crystal  space group  method  remark  enthalpy of mixing ΔH_mix from the Pban end members HfZrO4 and HfTiO4 [meV per atom]
Hf2ZrTiO8  P-42m  AM05  doubtful: it includes the strain energy of another functional's geometry  -8.455